[GGA-PBEsol] Co2Nb3Ge4 in C2/m: computed bandgap = 0.00 eV
[HSE] ScCu₂O₄ in #88: computed bandgap = 0.00 eV
[PBEsol+DMFT] Na₂LiVH₆ in #225: computed bandgap = 0.86 eV
[LDA] Ti₂VMoSe₈ in #25: computed bandgap = 0.00 eV
[HSE06+D3(BJ)] C7H10N2O2 in P-1, at 2 GPa: computed bandgap = 5.73 eV
[HSE06+D3(BJ)] PtPdSe3S in C2/m, P-1 order with 46% unlike pairs (remark: doubtful: the cells may differ in a second way, such as a distortion that only some of them made, so their differences needn't come from the stated change): computed bandgap = 0.00 eV
[r2SCAN+rVV10] Ge₂Si₂C in #44, at 4 GPa: computed bandgap = 0.00 eV
[rev-vdW-DF2] BaVI4 in P2/m, spins up-up-down: computed bandgap = 1.01 eV
[B1WC] Sr4CaTe5 in R-3m, on the lattice of Ba4CaTe5: computed bandgap = 2.78 eV
[r²SCAN] K₂PdBr₃Cl in #38: computed bandgap = 1.43 eV
[HSE] Al₈P₅As₃ in #38, Amm2 order with 54% unlike pairs: computed bandgap = 1.96 eV
[r²SCAN] Cu3Ti-type Cu₃Sn, +2.4% shear strain between [100] and [010]: computed bandgap = 0.00 eV [experiment: unstrained Cu3Sn (phase not stated): band gap 0 eV (a metal, no gap)]